Computed values

Task: estimate the r2SCAN with HSE06 band edges result for interstitial Ge in α-quartz GeO2 (space group P3121) (remark: further charges may be stable).
Answer: transition level (4+/2+) above E$_v$ 1.49 eV and transition level (4+/2+) below E$_c$ 3.97 eV

Task: estimate the r2SCAN with HSE06 band edges result for interstitial O in Ba$_4$Zr$_3$O$_{10}$ (space group No. 139) (remark: further charges may be stable).
Answer: transition level (2+/0) above E$_v$ 0.16 eV

Task: estimate the HSE result for Te incorporated on the As sublattice in skutterudite iridium triarsenide.
Answer: transition level (+/−) above E$_v$ 0.32 eV and transition level (+/−) below E$_c$ 0.43 eV

Q: What does HSE give for V on Sn's site in MgBeSn2As4 (space group I-4) (site 2d at 0 0.5 0.75)?
A: The acceptor level (0/−) above E$_v$ is 0.05 eV and the acceptor level (0/−) below E$_c$ is 1.22 eV.

Task: estimate the HSE result for Na on C's site in 4H-SiC (space group P63mc) (site 2b at 1/3 2/3 0.44).
Answer: triple donor level (3+/2+) above E$_v$ 1.15 eV and triple donor level (3+/2+) below E$_c$ 1.99 eV

Task: estimate the HSE result for Cl incorporated on the S sublattice in Cs$_2$Ni$_3$S$_4$ (space group No. 194) (4e site (0, 0, 0.15)).
Answer: donor level (+/0) above E$_v$ 0.87 eV and donor level (+/0) below E$_c$ 1.51 eV

Task: estimate the r2SCAN+rVV10 with HSE06 band edges result for Ce on In's site in InAl3Sb4 (space group P-43m).
Answer: acceptor level (0/−) above E$_v$ 1.31 eV and acceptor level (0/−) below E$_c$ 0.19 eV

Q: What does r2SCAN with HSE06 band edges give for interstitial O in strontium orthostannate (space group No. 64) (remark: further charges may be stable)?
A: The double donor level (2+/+) above E$_v$ is 0.01 eV and the double donor level (2+/+) below E$_c$ is 4.59 eV.

Task: estimate the DD-RSH-CAM result for an O-site vacancy in ZnGaON (space group No. 29) (remark: further charges may be stable).
Answer: transition level (2+/0) above E$_v$ 1.85 eV and transition level (2+/0) below E$_c$ 1.57 eV

Task: estimate the HSE result for C incorporated on the P sublattice in cobalt diphosphide (space group No. 14) (4e site (0.16, 0.13, 0.82)).
Answer: acceptor level (0/−) above E$_v$ 0.29 eV and acceptor level (0/−) below E$_c$ 0.48 eV

Q: What does DD-RSH-CAM give for interstitial H in GaAl2Sb3 (space group Cc)?
A: The transition level (+/−) above E$_v$ is 0.54 eV and the transition level (+/−) below E$_c$ is 1.10 eV.

Task: estimate the HSE result for Ge incorporated on the P sublattice in alpha-iron tetraphosphide (4e site (0.07, 0.72, 0.86)) (remark: further charges may be stable).
Answer: acceptor level (0/−) above E$_v$ 0.78 eV and acceptor level (0/−) below E$_c$ 1.26 eV

Task: estimate the r2SCAN+rVV10 with HSE06 band edges result for Mn incorporated on the Mo sublattice in molybdenum sulfide selenide (space group No. 187) (Wyckoff position 1d (1/3, 2/3, 0.5)).
Answer: donor level (+/0) above E$_v$ 0.39 eV and donor level (+/0) below E$_c$ 0.59 eV

Task: estimate the HSE result for Si incorporated on the B sublattice in chalcopyrite CuBSe$_2$.
Answer: transition level (+/−) above E$_v$ 1.59 eV and transition level (+/−) below E$_c$ 0.80 eV

Task: estimate the r2SCAN with HSE06 band edges result for N incorporated on the O sublattice in Y$_2$Hf$_2$O$_5$Se$_2$ (space group No. 139) (8g site at (0, 0.5, 0.1)) (remark: further charges may be stable).
Answer: acceptor level (0/−) above E$_v$ 0.28 eV and acceptor level (0/−) below E$_c$ 2.82 eV

Task: estimate the r²SCAN result for Cl on O's site next to Hf on Al's site in α-Al2O3 (space group R-3c) (remark: Cl_O–Hf_Al(0) is lower with its parts further apart; the host may rearrange around Cl_O–Hf_Al(-2)).
Answer: transition level (0/2−) above E$_v$ 6.56 eV